DFT results

Pt$_2$Si$_3$ [P6$_3$/mmc], -0.75% biaxial strain in the (0001) plane by MACE-MPA-0 (machine-learned potential) -> lowest zone-center optical phonon frequency (negative if imaginary) 41.41 cm⁻¹
NbVK$_2$O$_6$ [P4/mmm] by PET-OMat-S (machine-learned potential) -> lowest zone-center optical phonon frequency (negative if imaginary) -494.6 cm⁻¹
ordered AlP$_{0.75}$As$_{0.25}$ [Amm2] by PET-OMat-S (machine-learned potential) -> lowest zone-center optical phonon frequency (negative if imaginary) 81.61 cm⁻¹
LiPSe$_2$ [C2/m] by r2SCAN+D3(BJ) -> lowest zone-center optical phonon frequency (negative if imaginary) 53.92 cm⁻¹
AsGa$_2$AlSb$_4$ [P$\bar{4}$m2] by PET-OMAD-S (machine-learned potential) -> lowest zone-center optical phonon frequency (negative if imaginary) 20.53 cm⁻¹
ordered Cr$_2$Ga$_{0.5}$In$_{0.5}$C [P$\bar{6}$m2] by PET-OMat-S (machine-learned potential) -> lowest zone-center optical phonon frequency (negative if imaginary) 76.00 cm⁻¹
VMnAs$_2$ [P$\bar{3}$m1] by SevenNet-0 (machine-learned potential) -> lowest zone-center optical phonon frequency (negative if imaginary) 108.9 cm⁻¹
Ni$_2$AuCoSi$_4$ [Pm] by SevenNet-l3i5 (machine-learned potential) -> lowest zone-center optical phonon frequency (negative if imaginary) 63.19 cm⁻¹